Computed values

- ReTaS₂Se₂ (No. 156): LDA (remark: doubtful: it includes the strain energy of another functional's geometry) formation enthalpy -0.67 eV per atom
- Mo₂SnWS₈ (No. 187): rev-vdW-DF2 formation enthalpy -0.73 eV per atom
- ordered Mg₀.₅Zn₀.₅O (No. 115): r2SCAN formation enthalpy -2.23 eV per atom
- AgAuF4 (I4/mcm): PBEsol (remark: doubtful: it includes the strain energy of another functional's geometry) formation enthalpy -1.02 eV per atom
- CuAl (No. 166): r2SCAN (remark: doubtful: it includes the strain energy of another functional's geometry) formation enthalpy -0.12 eV per atom; vs expt.: CuAl (C2/m): formation enthalpy -9.8 kcal/mol (298 K)
- ZrTiPb₂O₆ (No. 124): SevenNet-l3i5 (machine-learned potential) formation enthalpy -2.34 eV per atom
- AlB₂Sb₂P (No. 156): revTPSS (remark: doubtful: it includes the strain energy of another functional's geometry) formation enthalpy 0.26 eV per atom
- Ba₃AgN (No. 194): optB88-vdW formation enthalpy -0.60 eV per atom
- MoSiC2 (P-4m2): PET-MAD-S 1.6 (machine-learned potential) formation enthalpy 0.32 eV per atom
- ordered Ca₀.₅Sr₀.₅F₂ (No. 129): PBE+D3(BJ) formation enthalpy -3.70 eV per atom
- Ta2Nb3C2N3 (Amm2): rev-vdW-DF2 (remark: doubtful: it includes the strain energy of another functional's geometry) formation enthalpy -0.98 eV per atom
- ZrScH₄ (No. 166): LDA (remark: doubtful: it includes the strain energy of another functional's geometry) formation enthalpy -0.83 eV per atom